Within PBEsol, Pb2ZrSnO6 (I4/m) is found to have a calculated band gap of 2.24 eV.
Within PBE, Hf3 O8 Zr1 (No. 115) is found to have a calculated band gap of 4.39 eV.
S8 Sn2 Ti1 Zr1 (No. 10) (+0.8% equibiaxial strain in (001)) was studied in PBE+D3(BJ), where its calculated band gap equals 0.00 eV.
Within HSE06@PBE, ilmenite-type zinc metasilicate is found to have a calculated band gap of 5.47 eV.
Within r2SCAN, Al1 Ga4 In1 N6 (No. 156) is found to have a calculated band gap of 1.24 eV.
fluorite-type barium chloride (uniaxially strained by +1.5% along [001]) was studied in WC, where its calculated band gap equals 5.56 eV.
Within HSE06@PBE, C2 Si1 Zr1 (No. 8) (uniaxially strained by -3% along [001]) is found to have a calculated band gap of 0.65 eV.
Within TPSS, Hg2SSe (P3m1) is found to have a calculated band gap of 0.00 eV.
Within HSE06, cubic cesium lead bromide (No. 221) is found to have a calculated band gap of 2.33 eV.
LuTaO<sub>4</sub> (lutetium tantalate) (No. 115) (pressure: 5 GPa) was studied in r2SCAN, where its calculated band gap equals 2.46 eV.
zincblende aluminum arsenide (No. 216) (uniaxially strained by +1.5% along [111]) was studied in WC, where its calculated band gap equals 1.30 eV. In experiments on unstrained AlAs (zincblende, F-43m), the band gap is 2.15 eV (298 K).
Within PBE, rocksalt strontium selenide (No. 225) is found to have a calculated band gap of 2.25 eV. As measured, it has a band gap of 3.81 eV (NaCl type, single crystal, 2 K, indirect, X conduction band to Γ valence band).